[DFT-PBE] Ba3BAsO3 in P63/mmc, point defect Cu_i⁰, 32-atom cell: calculated energy of the lowest unoccupied state relative to the highest occupied state = 0.000 eV
[DFT-PBE] C40 TaSi2 in P6422, (0001) surface, 11.0 Å film: density of states N(E) averaged over approximately E_F ± 0.2 eV = 0.743 states/eV per atom
[DFT-PBE] SiGe in Amm2, (010) face, 9.9 Å film, hydrogen-capped: centre-to-centre vertical distance between the film's highest and lowest atoms other than hydrogen = 7.945 Å, minimum pair distance r_min (H atoms omitted) = 2.364 Å
[DFT (r2SCAN)] wurtzite MgTe in P63mc, (11-20) surface, 4.6 Å film (remark: doubtful: it includes the strain energy of another functional's geometry): surface formation energy = 0.32 J/m2
[DFT (LDA)] L12 Ni3Fe: spin polarization ratio near the Fermi energy = -51.84 %, largest on-site spin moment = 2.707 μB; vs experiment: ordered moment 2.97 μB (Cu3Au type, for Fe, ordered, neutron diffraction)
[PW91] Pb2P2S7 in C2, (001) surface, 21.8 Å film: CBM depth below vacuum = 3.73 eV
[DFT-PBE] CdMgTe2 (cadmium magnesium telluride) in P3m1, (11-20) face, 9.3 Å film: calculated electronic band gap = 1.98 eV
[DFT-PBE] YOH in P4/nmm: mean atomic volume = 12.6 A^3/atom
[HSEsol] Cs2SnCl6 in Fm-3m, (111) surface, 11.5 Å film: VBM depth below vacuum = 7.80 eV
[PBE+D3(BJ)] AuGaS2 (gold gallium sulfide) in R3m, ultrathin sheet, 1 layer: mean nearest-neighbor separation = 2.368 Å, vertical distance between the top and bottom atoms = 3.306 Å, cell length a = 4.054 Å
[DFT-PBE] TiSiO4 in Pmn21, (100) surface, 7.1 Å film: surface formation energy = 1.59 J/m2
[DFT-PBEsol] Lu2TaNbO8 (lutetium tantalum niobium oxide) in P2: hole effective mass m_h* harmonically averaged over directions = 1.721 m_e
[DFT-PBEsol] TlYS2 (thallium yttrium sulfide) in R-3m, (11-20) face, 4.0 Å film: VBM depth below vacuum = 5.41 eV
[PBE+D4] InN (indium nitride), (11-20) face, 3.5 Å film (remark: doubtful: it includes the strain energy of another functional's geometry): surface formation energy = 1.41 J/m2
[PBE+D3] In2AlP2As in Cm: calculated electronic band gap = 0.92 eV
[DFT-PBEsol] α-MgH2 in P42/mnm, neutral Mg vacancy, 48-atom cell: calculated width of the largest electronic gap close to E_F = 3.027 eV, calculated energy of the lowest unoccupied state relative to the highest occupied state = 0.000 eV